DFT results

## interstitial H near the interface of amorphous Al2O3 on SnO(001), 0.0 Å into the SnO from interface 1, bonded to 1 O at charge +1, bonded to 1 Sn at charge -1
TASK results
remark: one site in one model; one charge is only metastable; includes a wider rearrangement of the stack; the H stays a proton, with its electrons on the stack's own atoms; the same calculation in HSE06 missed its lab check
(0/-1) charge transition level above the VBM of SnO: -0.01 eV